Calculated properties

Within r²SCAN+U, 2H-AgNiO2 [P63/mmc] is found to have a unscreened plasma energy of free electrons of 3.08 eV, a least unscreened plasma energy over polarisations of 2.36 eV, a lowest plasmon of 7.61 eV, a sunlight absorbed by an opaque piece of 64 %, a daylight through a 10 nm film of 68 % and a width of hyperbolic range of 0.24 eV.

WNi2RhPt [P21/m] was studied in r²SCAN, where its unscreened plasma energy of free electrons equals 2.48 eV, its least unscreened plasma energy over polarisations equals 1.96 eV, its sunlight absorbed by an opaque piece equals 36 %, its daylight through a 10 nm film equals 11 %, its width of hyperbolic range equals 0.00 eV and its mean interband ε2 from 800 to 2500 nm equals 59.

Within r²SCAN, CaNiPtSi2 [I-4m2] is found to have a unscreened plasma energy of free electrons of 4.99 eV, a least unscreened plasma energy over polarisations of 4.90 eV, a lowest plasmon of 16.57 eV, a plasmonic quality −ε1/ε2 at 633 nm of 0.57, a sunlight absorbed by an opaque piece of 39 % and a daylight through a 10 nm film of 44 %.

Within r²SCAN, LaMnNiC2 [I-4m2] is found to have a unscreened plasma energy of free electrons of 3.58 eV, a lowest plasmon of 12.06 eV, a sunlight absorbed by an opaque piece of 47 %, a daylight through a 10 nm film of 24 %, a width of hyperbolic range of 0.00 eV and a mean interband ε2 from 800 to 2500 nm of 27.

YIrGa2 [Cmcm] was studied in r²SCAN, where its unscreened plasma energy of free electrons equals 4.69 eV, its least unscreened plasma energy over polarisations equals 4.15 eV, its sunlight absorbed by an opaque piece equals 44 %, its daylight through a 10 nm film equals 28 % and its mean interband ε2 from 800 to 2500 nm equals 25.

Sr2LaY [P4mm] was studied in r²SCAN, where its unscreened plasma energy of free electrons equals 1.59 eV, its least unscreened plasma energy over polarisations equals 0.72 eV, its lowest plasmon equals 9.15 eV, its plasmonic quality −ε1/ε2 at 633 nm equals 0.44, its sunlight absorbed by an opaque piece equals 40 % and its daylight through a 10 nm film equals 35 %.

Within r²SCAN, PdAl6 [Cmcm] is found to have a unscreened plasma energy of free electrons of 6.63 eV, a least unscreened plasma energy over polarisations of 5.43 eV, a lowest plasmon of 16.35 eV, a plasmonic quality −ε1/ε2 at 633 nm of 1.1, a sunlight absorbed by an opaque piece of 18 % and a daylight through a 10 nm film of 12 %.

Y3Pt7Au2 [R-3m] was studied in r²SCAN, where its unscreened plasma energy of free electrons equals 2.97 eV, its least unscreened plasma energy over polarisations equals 2.85 eV, its plasmonic quality −ε1/ε2 at 633 nm equals 0.04, its sunlight absorbed by an opaque piece equals 38 %, its daylight through a 10 nm film equals 19 % and its width of hyperbolic range equals 0.00 eV.

Ba2Pt4CuGe3 [P-4m2] was studied in r²SCAN, where its unscreened plasma energy of free electrons equals 4.33 eV, its least unscreened plasma energy over polarisations equals 3.12 eV, its lowest plasmon equals 12.50 eV, its plasmonic quality −ε1/ε2 at 633 nm equals 0.23, its sunlight absorbed by an opaque piece equals 42 % and its daylight through a 10 nm film equals 36 %.

SrCuIn [C2/m] was studied in r²SCAN, where its unscreened plasma energy of free electrons equals 4.06 eV, its least unscreened plasma energy over polarisations equals 2.82 eV, its lowest plasmon equals 10.61 eV, its plasmonic quality −ε1/ε2 at 633 nm equals 0.84, its sunlight absorbed by an opaque piece equals 37 % and its daylight through a 10 nm film equals 39 %.

Mg8PdAu2 [Immm] was studied in r²SCAN, where its unscreened plasma energy of free electrons equals 6.03 eV, its least unscreened plasma energy over polarisations equals 5.47 eV, its lowest plasmon equals 11.14 eV, its plasmonic quality −ε1/ε2 at 633 nm equals 0.49, its sunlight absorbed by an opaque piece equals 26 % and its daylight through a 10 nm film equals 25 %.

Within r²SCAN, TiAu4In [Pmmm] is found to have a unscreened plasma energy of free electrons of 4.42 eV, a least unscreened plasma energy over polarisations of 2.77 eV, a lowest plasmon of 10.76 eV, a plasmonic quality −ε1/ε2 at 633 nm of 0.13, a sunlight absorbed by an opaque piece of 37 % and a daylight through a 10 nm film of 22 %.

Within r²SCAN, Mg5Pt4Ge [P4/mmm] is found to have a unscreened plasma energy of free electrons of 6.87 eV, a least unscreened plasma energy over polarisations of 6.27 eV, a lowest plasmon of 15.19 eV, a plasmonic quality −ε1/ε2 at 633 nm of 1.3, a sunlight absorbed by an opaque piece of 21 % and a daylight through a 10 nm film of 27 %.

LaPdPt2Ga2 [Cmmm] was studied in r²SCAN, where its unscreened plasma energy of free electrons equals 5.41 eV, its least unscreened plasma energy over polarisations equals 3.67 eV, its lowest plasmon equals 12.98 eV, its plasmonic quality −ε1/ε2 at 633 nm equals 0.21, its sunlight absorbed by an opaque piece equals 40 % and its daylight through a 10 nm film equals 35 %.

Within r²SCAN, CaPtInSn [Amm2] is found to have a unscreened plasma energy of free electrons of 4.23 eV, a least unscreened plasma energy over polarisations of 3.71 eV, a lowest plasmon of 12.38 eV, a plasmonic quality −ε1/ε2 at 633 nm of 0.04, a sunlight absorbed by an opaque piece of 43 % and a daylight through a 10 nm film of 26 %.

Sc3IrCu2Al3 [P-62m] was studied in r²SCAN, where its unscreened plasma energy of free electrons equals 3.67 eV, its least unscreened plasma energy over polarisations equals 3.15 eV, its lowest plasmon equals 15.15 eV, its plasmonic quality −ε1/ε2 at 633 nm equals 0.07, its sunlight absorbed by an opaque piece equals 41 % and its daylight through a 10 nm film equals 32 %.